When GaSb₃SeTe₅ (space group Pm) is calculated with PBE+D3(BJ) (remark: doubtful: the cells may differ in a second way, such as a distortion that only some of them made, so their differences needn't come from the stated change), the mean distance to the closest neighbouring atom is 2.875 Å and the average Ga-site bond length (6 nearest neighbors) is 2.942 Å. We ran PBEsol on Pb₃Ge₅ (space group Pm) (at the lattice parameters of Sn₃Ge₅) and found that its mean distance to the closest neighbouring atom is 2.691 Å and its average Pb-site bond length (4 nearest neighbors) is 3.057 Å. When SbFeO₃ (space group R3m) (+4.5% axial strain along [11̄00] at fixed cross-section) is calculated with LDA, the mean distance to the closest neighbouring atom is 1.945 Å, the minimum first-shell distance around O is 1.902 Å and the longest O–X distance (X = first-shell neighbor) is 2.085 Å. We ran PBE on SnAl₂O₅ (space group P1̄) (+1.6% equibiaxial strain in (001), other strain components zero) and found that its mean distance to the closest neighbouring atom is 1.913 Å, its minimum first-shell distance around O is 1.873 Å and its longest O–X distance (X = first-shell neighbor) is 2.052 Å. We ran PBEsol on VS (space group Cmcm) (on the lattice of VSe) and found that its mean distance to the closest neighbouring atom is 2.525 Å and its average S-site bond length (6 nearest neighbors) is 2.559 Å. We ran PBE on Ge3Si5 (space group P3m1) (+5.4% shear strain between [1-100] and [11-20]) and found that its mean distance to the closest neighbouring atom is 2.391 Å, its minimum first-shell distance around Ge is 2.399 Å and its longest Ge–X distance (X = first-shell neighbor) is 2.458 Å. We ran PBEsol on TiFe₂BaO₆ (space group P4/mmm) (at the lattice parameters of BaFe₂ZrO₆) (remark: doubtful) and found that its mean distance to the closest neighbouring atom is 2.006 Å and its average Ti-site bond length (12 nearest neighbors) is 2.517 Å. When Mo₃WO₁₂ (space group Pm) (-1.5% equibiaxial strain in (001), other strain components zero) is calculated with rev-vdW-DF2, the mean distance to the closest neighbouring atom is 1.775 Å, the minimum first-shell distance around W is 1.710 Å and the longest W–X distance (X = first-shell neighbor) is 2.010 Å. When AlInO₃ (space group R3̄) (at the lattice parameters of GaAlO₃) is calculated with PBE, the mean distance to the closest neighbouring atom is 1.892 Å. When SnSi₇ (space group Pm) (+1% equibiaxial strain in (001), other strain components zero) is calculated with PBEsol, the mean distance to the closest neighbouring atom is 2.389 Å, the minimum first-shell distance around Si is 2.324 Å and the longest Si–X distance (X = first-shell neighbor) is 2.588 Å. When Ga₂SnO₄ (space group Ama2) (under +4.5% shear between [001] and [100]) is calculated with PBEsol, the mean distance to the closest neighbouring atom is 1.884 Å, the minimum first-shell distance around Sn is 2.131 Å and the longest Sn–X distance (X = first-shell neighbor) is 2.256 Å. We ran PBE on Sr3Ti2HfO9 (space group P4/mmm) (+2.25% biaxial strain in the (001) plane, other dimensions held) and found that its mean distance to the closest neighbouring atom is 2.169 Å, its minimum first-shell distance around O is 1.932 Å and its longest O–X distance (X = first-shell neighbor) is 2.102 Å.